HfNi2Si2 (I4/mmm) by r2SCAN meta-GGA → cell length a 3.723 Å, c lattice constant 9.627 Å
LaCoBC (P4/nmm) by r2SCAN meta-GGA → cell length a 3.769 Å, c lattice constant 7.804 Å
tetragonal Sc4RhGa3 (P4/mmm, tetragonal) by r2SCAN meta-GGA → cell length a 3.314 Å, c lattice constant 13.21 Å, D_calc 5.630 g/cm³, average nearest-neighbor distance ⟨dNN⟩ 2.855 Å, separation of the closest pair of atoms 2.802 Å
PtNiO2, film, in (11-20) orientation,, with a thickness of about 7 Å, orientation given in the ordered crystal's own axes by DFT (PBEsol) (remark: not the ground state) → cell length a 4.932 Å, lattice parameter b 6.176 Å, average nearest-neighbor distance ⟨dNN⟩ 1.911 Å, thickness t measured between outermost atomic centres 5.673 Å
Al5P3As2 (Cm) by HSE06 hybrid DFT → cell length a 13.03 Å, lattice parameter b 3.930 Å, c lattice constant 9.625 Å, D_calc 2.925 g/cm³, average nearest-neighbor distance ⟨dNN⟩ 2.389 Å, conventional unit cell angle β 119.5 degrees
rhombohedral Al4Zr2C5 (R-3m, rhombohedral), nitrogen on the carbon site (next to 5 Al), 1 out of 15 by r2SCAN meta-GGA → cell length a 3.328 Å, c lattice constant 40.98 Å, ⟨d⟩ from the doped site to its 5 NNs 2.056 Å, relative variation of the volume per atom -0.932 %
rhombohedral Sr3CoPtO6 (R-3c, rhombohedral), indium on the cobalt site, 1 out of 4 by r2SCAN meta-GGA → cell length a 9.593 Å, c lattice constant 11.38 Å, ⟨d⟩ from the doped site to its 6 NNs 2.210 Å, relative variation of the volume per atom 1.476 %
rhombohedral V2Nb3Ta2C7 (R3m, rhombohedral), germanium on the carbon site (site 6 of 7), with 4.76% germanium by r2SCAN meta-GGA → cell length a 3.144 Å, c lattice constant 53.24 Å, ⟨d⟩ from the doped site to its 6 NNs 2.469 Å, relative variation of the volume per atom 2.607 %